With PBEsol+D3, we obtain for Ag2ZnSiS4 [Pc] (+1% uniaxial strain along [001]) a harmonic average of the effective mass of holes over crystal directions of 0.913 m₀.

With DFT-PBEsol, we obtain for Cs2InBiI6 [R-3] a harmonic average of the effective mass of holes over crystal directions of 0.062 m₀.

Calculations on C20H17N3O3 [P1] (at 1.5 GPa) with DFT (LDA) (remark: doubtful) yield a harmonic average of the effective mass of holes over crystal directions of 6.580 m₀.

With rVV10, we obtain for Xe [P6_3/mmc] (at 1.5 GPa) a harmonic average of the effective mass of holes over crystal directions of 0.993 m₀.

With rVV10, we obtain for C7H8O2Te [P-1] (at 1 GPa) a harmonic average of the effective mass of holes over crystal directions of 1.766 m₀.

Calculations on Mg3Cd2S3Se2 [Imm2] (-1.6% biaxial strain in the (010) plane) with DFT (r2SCAN) yield a harmonic average of the effective mass of holes over crystal directions of 0.552 m₀, a strain energy of 3.621 meV atom⁻¹ and a direction-averaged in-plane stress σip (positive for tension) of -1.368 GPa.

Calculations on C2I4O2Pt2 [C2/c] (-0.75% biaxial strain in the (001) plane) with optB88-vdW (remark: doubtful) yield a harmonic average of the effective mass of holes over crystal directions of 2.034 m₀.

Calculations on Mg4CsN2As [P4/mmm] with DFT-PBEsol (remark: doubtful) yield a harmonic average of the effective mass of holes over crystal directions of 0.221 m₀.

With rev-vdW-DF2, we obtain for InGeS3 [C2/m] (at 1.5 GPa) (remark: doubtful) a harmonic average of the effective mass of holes over crystal directions of 0.653 m₀.

With r²SCAN+rVV10, we obtain for Bi2SSe2 [C2/m] (at 0.5 GPa) a harmonic average of the effective mass of holes over crystal directions of 0.695 m₀.

With DFT (r2SCAN), we obtain for lead zinc telluride (PbZn3Te4) [R3m] a harmonic average of the effective mass of holes over crystal directions of 0.442 m₀.

With rVV10, we obtain for SiH3Cl [Cmc2_1] (remark: doubtful) a harmonic average of the effective mass of holes over crystal directions of 1.393 m₀.